We ran RPBE + Boltzmann transport on ZrSi2 (Cmcm) (remark: the same calculation in r2SCAN missed its lab check) and found that its λa at 295 K, electron mean free path from (ρλ)_a/ρph,a is 14.2 nm, its electron mean free path λ along b at 295 K, from the ρλ product and the phonon-limited resistivity is 11.1 nm, its λc at 295 K, electron mean free path from (ρλ)_c/ρph,c is 14.0 nm, its λe along a (current-weighted, T = 295 K) is 15.9 nm, its b-axis electron mean free path at 295 K (current-weighted average) is 11.9 nm and its current-weighted electron mean free path along the c axis at 295 K is 15.4 nm. When AuCuSn (I4/mmm) is calculated with RPBE + Boltzmann transport (remark: the same calculation in r2SCAN missed its lab check), the λa at 295 K, electron mean free path from (ρλ)_a/ρph,a is 8.08 nm, the λc at 295 K, electron mean free path from (ρλ)_c/ρph,c is 8.20 nm, the λe along a (current-weighted, T = 295 K) is 8.66 nm and the current-weighted electron mean free path along the c axis at 295 K is 8.56 nm. When rock-salt lutetium monosulfide (Fm-3m) is calculated with r²SCAN+SOC + Boltzmann transport (remark: the same calculation in r2SCAN missed its lab check; the phonons aren't converged; the mean free path is too short for Boltzmann transport to be reliable), the phonon-limited electron mean free path at 295 K, calculated as ρλ divided by the phonon-limited resistivity is 3.42 nm and the current-weighted average mean free path of electrons at 295 K is 3.50 nm. When VIr3 (Pm-3m) is calculated with r²SCAN+SOC + Boltzmann transport (remark: the same calculation in r2SCAN missed its lab check), the phonon-limited electron mean free path at 295 K, calculated as ρλ divided by the phonon-limited resistivity is 8.90 nm and the current-weighted average mean free path of electrons at 295 K is 10.2 nm. When AlCTi2 MAX phase is calculated with RPBE + Boltzmann transport (remark: the same calculation in r2SCAN missed its lab check), the λa at 295 K, electron mean free path from (ρλ)_a/ρph,a is 14.1 nm, the λc at 295 K, electron mean free path from (ρλ)_c/ρph,c is 15.2 nm, the λe along a (current-weighted, T = 295 K) is 14.7 nm and the current-weighted electron mean free path along the c axis at 295 K is 15.6 nm. When trinickel silicide (Pm-3m) is calculated with PBEsol + Boltzmann transport (remark: the same calculation in r2SCAN missed its lab check), the phonon-limited electron mean free path at 295 K, calculated as ρλ divided by the phonon-limited resistivity is 7.55 nm and the current-weighted average mean free path of electrons at 295 K is 10.9 nm. We ran r²SCAN + Boltzmann transport on AsCu2 (P4/nmm) (remark: this method missed its lab check) and found that its λa at 295 K, electron mean free path from (ρλ)_a/ρph,a is 7.59 nm, its λc at 295 K, electron mean free path from (ρλ)_c/ρph,c is 7.85 nm, its λe along a (current-weighted, T = 295 K) is 8.02 nm and its current-weighted electron mean free path along the c axis at 295 K is 7.96 nm. We ran PBEsol + Boltzmann transport on Co2Si2Y (I4/mmm) (remark: the same calculation in r2SCAN missed its lab check) and found that its λa at 295 K, electron mean free path from (ρλ)_a/ρph,a is 9.22 nm, its λc at 295 K, electron mean free path from (ρλ)_c/ρph,c is 11.1 nm, its λe along a (current-weighted, T = 295 K) is 10.6 nm and its current-weighted electron mean free path along the c axis at 295 K is 11.9 nm. We ran PBEsol + Boltzmann transport on Cu2TiAl (Fm-3m) (remark: the same calculation in r2SCAN missed its lab check) and found that its phonon-limited electron mean free path at 295 K, calculated as ρλ divided by the phonon-limited resistivity is 6.99 nm and its current-weighted average mean free path of electrons at 295 K is 7.15 nm. We ran r²SCAN + Boltzmann transport on CaCu5-type Cu5Sr (P6/mmm) (remark: this method missed its lab check) and found that its λa at 295 K, electron mean free path from (ρλ)_a/ρph,a is 10.5 nm, its λc at 295 K, electron mean free path from (ρλ)_c/ρph,c is 10.5 nm, its λe along a (current-weighted, T = 295 K) is 12.8 nm and its current-weighted electron mean free path along the c axis at 295 K is 11.2 nm. When VRh3 (Pm-3m) is calculated with r²SCAN+SOC + Boltzmann transport (remark: the same calculation in r2SCAN missed its lab check), the phonon-limited electron mean free path at 295 K, calculated as ρλ divided by the phonon-limited resistivity is 8.90 nm and the current-weighted average mean free path of electrons at 295 K is 10.3 nm. We ran RPBE + Boltzmann transport on titanium aluminum carbide 312 MAX phase (remark: the same calculation in r2SCAN missed its lab check) and found that its λa at 295 K, electron mean free path from (ρλ)_a/ρph,a is 11.3 nm, its λc at 295 K, electron mean free path from (ρλ)_c/ρph,c is 9.31 nm, its λe along a (current-weighted, T = 295 K) is 12.1 nm and its current-weighted electron mean free path along the c axis at 295 K is 9.91 nm.